According to DFT-r2SCAN, LaNiRhSi2 (P4/nmm) has an average La Bader charge of 1.54 e, an average Ni Bader charge of -0.76 e, an average Rh Bader charge of -0.93 e and an average Si Bader charge of 0.07 e.
At the DFT-r2SCAN level, Ca4CuGa (I422) shows an average Ca Bader charge of 1.17 e, an average Cu Bader charge of -2.22 e and an average Ga Bader charge of -2.47 e.